Relaxed structures from a DFT study of interstitial Na at the Cd core of the 30° Shockley partial in CdTe (F-43m)

They can include metastable forms and reference structures, such as a clean host or a free molecule. Learned potentials proposed many of the starting structures, and made any amorphous part.

The defect in the perfect supercell (Cd288NaTe288), relaxed in r2SCAN:
577
Lattice="24.0947 -22.7167 0 24.0947 22.7167 0 0 0 18.5481" pbc="T T T"
Te 24.093 -19.874 0.004
Cd 26.77 -18.932 0.002
Te 18.738 -16.089 0.007
Cd 29.442 -15.152 0.001
Cd 21.414 -15.143 0.003
Te 13.384 -12.302 0.006
Te 21.412 -12.305 0.001
Te 29.436 -12.309 0.005
Cd 16.061 -11.357 0.002
Cd 24.086 -11.359 0.002
Cd 32.103 -11.364 0.007
Na 37.48 -9.469 0.006
Te 16.06 -8.519 0.001
Te 24.087 -8.52 0.004
Te 32.101 -8.523 0.002
Cd 10.71 -7.572 0.002
Cd 18.736 -7.573 0.003
Cd 26.758 -7.57 0.003
Cd 34.733 -7.519 -0.001
Te 10.709 -4.732 0.002
Te 18.739 -4.734 0.001
Te 26.766 -4.733 0.001
Te 34.8 -4.704 0
Cd 5.356 -3.788 0
Cd 13.386 -3.79 0.003
Cd 21.415 -3.788 0
Cd 29.436 -3.777 0.002
Te 5.351 -0.949 0.003
Te 13.386 -0.949 0
Te 29.446 -0.942 0.003
Cd 0.007 0.005 -0.001
Cd 8.029 -0.01 0.001
Cd 16.064 -0.009 -0.001
Cd 24.094 -0.001 0.002
Te 8.023 2.831 -0.001
Te 16.066 2.834 -0.001
Te 24.097 2.838 0.003
Cd 18.746 3.771 0.002
Cd 26.774 3.787 0
Cd 42.837 3.79 0.002
Te 10.686 6.609 0.005
Te 18.75 6.616 0.003
Te 34.802 6.631 0.001
Cd 13.386 7.416 0.005
Cd 21.431 7.562 -0.002
Cd 37.479 7.577 0.004
Te 13.387 10.321 0.003
Te 29.451 10.413 0.003
Cd 16.142 11.3 0.004
Cd 32.128 11.361 0.006
Te 24.098 14.197 -0.002
Te 32.127 14.2 0.003
Cd 26.778 15.145 0
Cd 18.877 15.191 0
Cd 22.753 -18.93 2.324
Te 22.751 -16.092 2.321
Te 30.777 -16.1 2.321
Cd 17.396 -15.145 2.325
Cd 25.427 -15.149 2.317
Te 17.396 -12.306 2.321
Te 25.423 -12.309 2.321
Te 33.435 -12.319 2.328
Cd 12.047 -11.358 2.326
Cd 20.072 -11.361 2.319
Cd 28.094 -11.362 2.325
Te 12.046 -8.519 2.321
Te 20.073 -8.522 2.321
Te 28.096 -8.523 2.322
Cd 14.722 -7.574 2.319
Cd 22.747 -7.575 2.323
Cd 30.761 -7.563 2.323
Te 6.691 -4.735 2.319
Te 14.724 -4.735 2.321
Te 22.752 -4.736 2.32
Te 30.778 -4.73 2.32
Te 38.819 -4.707 2.317
Cd 9.369 -3.792 2.321
Cd 17.401 -3.792 2.32
Cd 25.425 -3.787 2.32
Cd 33.443 -3.77 2.323
Cd 41.51 -3.772 2.321
Te 9.366 -0.951 2.321
Te 17.403 -0.952 2.317
Te 1.336 -0.949 2.318
Te 25.432 -0.949 2.32
Te 33.46 -0.937 2.317
Te 41.498 -0.94 2.311
Cd 4.014 -0.005 2.323
Cd 12.043 -0.012 2.318
Cd 20.08 -0.009 2.317
Cd 28.106 0.001 2.324
Cd 36.136 0.01 2.312
Cd 44.179 0.005 2.314
Te 4.01 2.836 2.321
Te 12.045 2.832 2.317
Te 20.081 2.833 2.322
Te 28.111 2.839 2.318
Te 36.139 2.845 2.312
Te 44.171 2.841 2.321
Cd 6.686 3.774 2.319
Cd 14.727 3.757 2.324
Cd 22.758 3.779 2.322
Cd 30.786 3.79 2.313
Cd 38.817 3.79 2.316
Te 14.736 6.606 2.342
Te 22.76 6.619 2.319
Te 30.788 6.628 2.317
Te 38.814 6.627 2.323
Cd 17.419 7.548 2.322
Cd 9.356 7.55 2.336
Cd 25.439 7.567 2.313
Cd 33.464 7.576 2.321
Te 17.42 10.395 2.342
Te 25.435 10.407 2.317
Te 33.464 10.414 2.324
Cd 20.105 11.346 2.317
Cd 28.112 11.356 2.321
Te 20.095 14.188 2.335
Te 28.11 14.195 2.319
Cd 22.778 15.143 2.324
Cd 30.788 15.142 2.32
Te 22.757 17.981 2.312
Cd 25.437 18.93 2.317
Te 36.098 -8.492 2.391
Cd 38.855 -7.522 2.373
Cd 12.005 11.302 2.382
Te 24.09 -19.879 4.641
Cd 26.767 -18.936 4.64
Te 18.736 -16.089 4.643
Te 26.763 -16.096 4.637
Cd 29.437 -15.152 4.64
Cd 21.413 -15.145 4.639
Te 13.384 -12.304 4.644
Te 21.412 -12.307 4.637
Te 29.433 -12.311 4.644
Cd 16.061 -11.358 4.641
Cd 24.086 -11.36 4.64
Te 16.06 -8.52 4.638
Te 24.087 -8.521 4.641
Te 32.095 -8.527 4.643
Cd 10.707 -7.574 4.638
Cd 18.736 -7.575 4.64
Cd 26.759 -7.571 4.642
Te 10.707 -4.734 4.639
Te 18.739 -4.736 4.639
Te 26.768 -4.734 4.637
Te 34.799 -4.706 4.641
Te 42.838 -4.729 4.635
Cd 5.357 -3.788 4.638
Cd 13.384 -3.791 4.639
Cd 21.414 -3.789 4.638
Cd 29.44 -3.781 4.644
Cd 37.483 -3.767 4.648
Te 13.385 -0.951 4.636
Te 21.418 -0.95 4.636
Te 5.353 -0.949 4.641
Te 29.448 -0.945 4.641
Te 37.48 -0.936 4.63
Te 45.512 -0.946 4.633
Cd 0.001 0 4.637
Cd 8.03 -0.007 4.641
Cd 16.064 -0.014 4.636
Cd 24.094 -0.003 4.639
Cd 32.121 0.009 4.639
Cd 40.16 0.009 4.63
Te 8.028 2.835 4.637
Te 16.067 2.828 4.642
Te 24.095 2.836 4.64
Te 32.127 2.845 4.631
Te 40.156 2.844 4.635
Cd 10.707 3.768 4.638
Cd 18.743 3.774 4.641
Cd 26.772 3.785 4.636
Cd 34.804 3.792 4.632
Cd 42.833 3.791 4.639
Te 10.704 6.614 4.646
Te 18.747 6.616 4.644
Te 26.773 6.624 4.633
Te 34.803 6.629 4.639
Cd 21.427 7.563 4.638
Cd 29.449 7.574 4.634
Cd 37.48 7.575 4.644
Te 21.427 10.405 4.639
Te 29.449 10.412 4.639
Cd 24.107 11.354 4.638
Cd 32.126 11.359 4.642
Te 24.104 14.194 4.641
Te 32.125 14.198 4.639
Cd 26.783 15.145 4.64
Cd 18.756 15.155 4.648
Te 26.773 17.983 4.635
Cd 21.427 18.934 4.632
Cd 32.103 -11.37 4.659
Cd 13.378 7.549 4.654
Te 13.394 10.396 4.659
Cd 16.071 11.35 4.652
Te 16.076 14.19 4.652
Cd 34.725 -7.521 4.753
Te 41.496 -0.943 6.947
Cd 30.786 3.79 6.948
Te 22.759 17.983 6.95
Cd 22.753 -18.931 6.961
Te 22.75 -16.092 6.958
Te 30.78 -16.096 6.956
Cd 17.401 -15.141 6.963
Cd 25.425 -15.147 6.955
Te 17.4 -12.303 6.959
Te 25.425 -12.308 6.959
Te 33.456 -12.314 6.965
Cd 12.044 -11.358 6.962
Cd 20.076 -11.359 6.955
Cd 28.097 -11.36 6.965
Te 12.045 -8.519 6.957
Te 20.074 -8.52 6.958
Te 28.096 -8.521 6.961
Te 36.151 -8.529 6.97
Cd 14.722 -7.575 6.956
Cd 22.748 -7.572 6.96
Cd 30.764 -7.568 6.97
Cd 38.826 -7.562 6.964
Te 6.694 -4.733 6.957
Te 14.722 -4.735 6.957
Te 22.755 -4.734 6.956
Te 30.785 -4.731 6.959
Te 38.82 -4.729 6.956
Cd 9.371 -3.788 6.959
Cd 17.399 -3.793 6.957
Cd 25.429 -3.787 6.956
Cd 33.454 -3.768 6.968
Cd 41.499 -3.778 6.953
Te 17.403 -0.953 6.955
Te 1.337 -0.948 6.955
Te 9.371 -0.948 6.958
Te 25.433 -0.948 6.957
Te 33.465 -0.935 6.956
Cd 4.014 -0.003 6.959
Cd 12.049 -0.009 6.956
Cd 20.079 -0.006 6.954
Cd 28.106 0.003 6.959
Cd 36.142 0.011 6.951
Cd 44.175 0.003 6.95
Te 4.011 2.837 6.958
Te 12.048 2.834 6.956
Te 20.082 2.834 6.959
Te 28.11 2.84 6.954
Te 36.143 2.846 6.951
Te 44.17 2.84 6.957
Cd 6.688 3.778 6.955
Cd 14.726 3.773 6.958
Cd 22.759 3.781 6.96
Cd 38.82 3.793 6.954
Te 14.729 6.616 6.964
Te 22.761 6.621 6.956
Te 30.787 6.628 6.952
Te 38.819 6.63 6.962
Cd 9.36 7.559 6.965
Cd 17.407 7.561 6.961
Cd 25.439 7.57 6.952
Cd 33.464 7.575 6.956
Te 17.41 10.404 6.96
Te 25.439 10.409 6.957
Te 33.462 10.413 6.961
Cd 12.033 11.344 6.971
Cd 20.09 11.354 6.954
Cd 28.117 11.359 6.96
Te 20.086 14.194 6.958
Te 28.115 14.198 6.958
Cd 22.765 15.146 6.956
Cd 30.793 15.145 6.959
Cd 25.438 18.93 6.952
Te 24.092 -19.875 9.279
Cd 26.769 -18.931 9.276
Te 18.739 -16.088 9.281
Te 26.768 -16.091 9.273
Cd 21.415 -15.142 9.278
Cd 29.443 -15.148 9.275
Te 13.385 -12.301 9.28
Te 21.414 -12.304 9.275
Te 29.443 -12.307 9.28
Cd 16.061 -11.356 9.276
Cd 24.089 -11.357 9.278
Cd 32.113 -11.357 9.281
Te 16.061 -8.518 9.275
Te 24.087 -8.518 9.278
Te 32.125 -8.518 9.276
Cd 10.713 -7.571 9.277
Cd 18.736 -7.573 9.276
Cd 26.759 -7.569 9.279
Cd 34.797 -7.567 9.276
Te 10.711 -4.731 9.277
Te 18.74 -4.734 9.275
Te 26.77 -4.731 9.275
Te 34.804 -4.73 9.276
Te 42.841 -4.73 9.266
Cd 5.358 -3.785 9.274
Cd 13.389 -3.789 9.277
Cd 21.415 -3.788 9.274
Cd 29.442 -3.779 9.275
Cd 37.477 -3.774 9.272
Te 5.354 -0.945 9.277
Te 13.389 -0.948 9.274
Te 21.42 -0.948 9.272
Te 29.448 -0.942 9.276
Te 37.484 -0.94 9.267
Te 45.514 -0.943 9.268
Cd 0.003 0.003 9.273
Cd 8.031 -0.004 9.276
Cd 16.067 -0.007 9.273
Cd 24.095 0 9.275
Cd 32.12 0.013 9.271
Cd 40.162 0.009 9.266
Te 8.03 2.838 9.273
Te 16.069 2.834 9.273
Te 24.099 2.839 9.277
Te 32.126 2.849 9.268
Te 40.159 2.845 9.272
Cd 10.706 3.777 9.271
Cd 18.746 3.78 9.277
Cd 26.775 3.788 9.273
Cd 34.803 3.796 9.267
Cd 42.837 3.791 9.276
Te 10.709 6.62 9.277
Te 18.746 6.622 9.278
Te 26.778 6.626 9.27
Te 34.803 6.632 9.275
Cd 13.384 7.56 9.278
Cd 21.424 7.569 9.273
Cd 29.455 7.575 9.272
Cd 37.48 7.578 9.279
Te 13.391 10.404 9.276
Te 21.425 10.41 9.271
Te 29.453 10.414 9.277
Cd 16.068 11.354 9.273
Cd 24.103 11.36 9.272
Cd 32.13 11.362 9.281
Te 16.072 14.194 9.271
Te 24.102 14.198 9.272
Te 32.13 14.201 9.278
Cd 26.78 15.147 9.274
Cd 18.75 15.15 9.272
Te 26.775 17.986 9.271
Cd 21.425 18.937 9.267
Cd 22.758 -18.924 11.598
Te 22.756 -16.087 11.596
Te 30.785 -16.092 11.593
Cd 17.4 -15.14 11.599
Cd 25.433 -15.143 11.591
Te 17.4 -12.302 11.595
Te 25.43 -12.303 11.596
Te 33.463 -12.308 11.595
Cd 12.051 -11.354 11.599
Cd 20.075 -11.355 11.592
Cd 28.102 -11.356 11.596
Te 12.049 -8.515 11.595
Te 20.075 -8.517 11.595
Te 28.102 -8.517 11.595
Te 36.156 -8.525 11.582
Cd 14.726 -7.57 11.594
Cd 22.75 -7.569 11.597
Cd 30.77 -7.564 11.584
Cd 38.828 -7.555 11.575
Te 6.696 -4.729 11.593
Te 14.727 -4.731 11.596
Te 22.755 -4.731 11.593
Te 30.787 -4.728 11.593
Te 38.828 -4.724 11.585
Cd 9.373 -3.786 11.595
Cd 17.404 -3.788 11.595
Cd 25.429 -3.782 11.591
Cd 33.456 -3.766 11.584
Cd 41.509 -3.773 11.58
Te 1.34 -0.943 11.591
Te 9.371 -0.946 11.594
Te 17.408 -0.948 11.59
Te 25.435 -0.944 11.594
Te 33.463 -0.934 11.588
Te 41.502 -0.939 11.584
Cd 4.018 0.002 11.595
Cd 12.048 -0.005 11.591
Cd 20.085 -0.003 11.59
Cd 28.109 0.007 11.595
Cd 36.14 0.013 11.58
Cd 44.182 0.009 11.586
Te 4.015 2.842 11.594
Te 12.05 2.837 11.589
Te 20.086 2.838 11.594
Te 28.114 2.844 11.591
Te 36.143 2.848 11.585
Te 44.175 2.845 11.595
Cd 6.691 3.783 11.59
Cd 14.728 3.775 11.588
Cd 22.762 3.786 11.595
Cd 30.79 3.795 11.587
Cd 38.82 3.793 11.589
Te 14.73 6.618 11.592
Te 22.764 6.626 11.59
Te 30.792 6.632 11.591
Te 38.819 6.631 11.597
Cd 9.364 7.566 11.589
Cd 17.407 7.565 11.594
Cd 25.442 7.573 11.587
Cd 33.469 7.58 11.595
Te 17.41 10.408 11.588
Te 25.44 10.413 11.589
Te 33.468 10.418 11.598
Cd 12.039 11.35 11.581
Cd 20.09 11.359 11.586
Cd 28.117 11.362 11.595
Te 20.088 14.198 11.586
Te 28.116 14.201 11.592
Cd 30.793 15.149 11.595
Cd 22.768 15.15 11.588
Te 22.761 17.988 11.585
Cd 25.44 18.936 11.588
Cd 34.733 -7.516 13.799
Te 24.095 -19.873 13.915
Cd 26.772 -18.93 13.913
Te 18.739 -16.085 13.917
Te 26.77 -16.09 13.911
Cd 21.416 -15.141 13.913
Cd 29.443 -15.146 13.91
Te 13.387 -12.301 13.918
Te 21.414 -12.302 13.911
Te 29.443 -12.304 13.916
Cd 16.064 -11.355 13.915
Cd 24.089 -11.356 13.913
Cd 32.114 -11.364 13.902
Te 16.063 -8.517 13.912
Te 24.089 -8.517 13.915
Te 32.103 -8.522 13.911
Cd 10.711 -7.57 13.913
Cd 18.739 -7.571 13.915
Cd 26.761 -7.568 13.912
Te 10.71 -4.731 13.914
Te 18.741 -4.732 13.914
Te 26.77 -4.73 13.91
Te 34.803 -4.702 13.911
Te 42.844 -4.726 13.9
Cd 5.359 -3.784 13.911
Cd 13.386 -3.787 13.913
Cd 21.417 -3.786 13.912
Cd 29.441 -3.777 13.906
Cd 37.487 -3.764 13.89
Te 5.355 -0.944 13.913
Te 13.388 -0.947 13.91
Te 21.421 -0.946 13.91
Te 29.449 -0.941 13.913
Te 37.483 -0.932 13.9
Te 45.517 -0.941 13.905
Cd 0.006 0.006 13.91
Cd 8.033 -0.002 13.913
Cd 16.067 -0.011 13.907
Cd 24.096 0.002 13.912
Cd 32.121 0.012 13.907
Cd 40.163 0.012 13.898
Te 8.031 2.839 13.909
Te 16.071 2.831 13.904
Te 24.099 2.841 13.914
Te 32.129 2.848 13.905
Te 40.158 2.847 13.908
Cd 10.709 3.774 13.907
Cd 18.747 3.777 13.911
Cd 26.776 3.789 13.909
Cd 34.806 3.795 13.905
Cd 42.836 3.794 13.911
Te 10.707 6.62 13.908
Te 18.749 6.62 13.909
Te 26.776 6.628 13.906
Te 34.806 6.632 13.913
Cd 13.382 7.551 13.904
Cd 21.428 7.567 13.908
Cd 29.452 7.579 13.908
Cd 37.483 7.578 13.917
Te 13.402 10.399 13.89
Te 21.428 10.409 13.902
Te 29.452 10.417 13.913
Cd 16.078 11.354 13.901
Cd 24.108 11.358 13.908
Cd 32.129 11.363 13.916
Te 16.081 14.194 13.888
Te 24.104 14.198 13.904
Te 32.128 14.202 13.914
Cd 26.782 15.149 13.91
Cd 18.76 15.158 13.898
Te 26.775 17.987 13.907
Cd 21.432 18.939 13.903
Cd 22.756 -18.927 16.234
Te 22.753 -16.089 16.232
Te 30.782 -16.094 16.23
Cd 17.402 -15.14 16.237
Cd 25.428 -15.144 16.227
Te 17.401 -12.302 16.233
Te 25.428 -12.304 16.232
Te 33.441 -12.316 16.235
Cd 12.046 -11.355 16.235
Cd 20.077 -11.357 16.229
Cd 28.1 -11.357 16.233
Te 12.047 -8.517 16.232
Te 20.076 -8.518 16.233
Te 28.1 -8.518 16.232
Te 36.105 -8.495 16.163
Cd 14.724 -7.573 16.23
Cd 22.75 -7.57 16.233
Cd 30.764 -7.558 16.228
Cd 38.852 -7.515 16.161
Te 6.694 -4.73 16.23
Te 14.724 -4.733 16.232
Te 22.756 -4.732 16.23
Te 30.78 -4.725 16.23
Te 38.821 -4.702 16.224
Cd 9.372 -3.786 16.232
Cd 17.4 -3.789 16.232
Cd 25.43 -3.783 16.228
Cd 33.444 -3.763 16.227
Cd 41.511 -3.769 16.21
Te 1.34 -0.945 16.229
Te 9.372 -0.946 16.231
Te 17.403 -0.949 16.228
Te 25.433 -0.945 16.231
Te 33.464 -0.932 16.227
Te 41.499 -0.937 16.22
Cd 4.018 0 16.232
Cd 12.05 -0.005 16.229
Cd 20.08 -0.005 16.227
Cd 28.107 0.005 16.232
Cd 36.142 0.014 16.218
Cd 44.18 0.008 16.221
Te 4.014 2.84 16.232
Te 12.05 2.838 16.227
Te 20.084 2.836 16.23
Te 28.112 2.843 16.229
Te 36.144 2.848 16.224
Te 44.173 2.844 16.23
Cd 6.69 3.78 16.226
Cd 14.733 3.762 16.221
Cd 22.761 3.782 16.233
Cd 30.787 3.793 16.222
Cd 38.821 3.795 16.227
Te 14.739 6.611 16.216
Te 22.763 6.623 16.227
Te 30.789 6.63 16.226
Te 38.82 6.631 16.235
Cd 9.363 7.552 16.222
Cd 17.422 7.551 16.232
Cd 25.441 7.572 16.224
Cd 33.466 7.577 16.23
Te 17.422 10.399 16.212
Te 25.439 10.412 16.227
Te 33.464 10.415 16.235
Cd 12.014 11.296 16.168
Cd 20.107 11.35 16.224
Cd 28.117 11.362 16.232
Te 20.098 14.192 16.211
Te 28.113 14.201 16.23
Cd 22.781 15.149 16.222
Cd 30.792 15.148 16.232
Te 22.762 17.986 16.223
Cd 25.442 18.934 16.225
Te 26.767 -16.092 18.546
Te 42.84 -4.71 18.54
Cd 37.479 -3.76 18.546
Te 21.418 -0.949 18.546
Te 37.482 -0.931 18.54
Te 45.516 -0.938 18.542
Cd 32.119 0.011 18.546
Cd 40.164 0.011 18.539
Te 32.125 2.847 18.542
Te 40.158 2.845 18.546
Cd 10.699 3.76 18.545
Cd 34.801 3.795 18.541
Te 26.776 6.625 18.543
Cd 29.453 7.575 18.546
Te 21.427 10.404 18.544
Cd 24.108 11.358 18.546
Te 16.143 14.223 18.542
Te 26.772 17.984 18.546
Cd 21.436 18.945 18.541
